Computed values

Q: What does PBEsol Born charges give for the cell's unreacted Si-H bonds (14, held in place) around the step Cl* + H* → HCl(g) (with one atom from each of two neighbouring top atoms that aren't dimerised (SiH-Cl and GeH-H); each site atom also has an outer H) on otherwise H-covered Si(001)-2×1 (2.4 nm² cell) (remark: not checked against measurements; the product may have lower forms; rough, from few k-points)?
A: The ΣI_IR of their stretches (after the step, E ∥ surface normal) is 187 km/mol.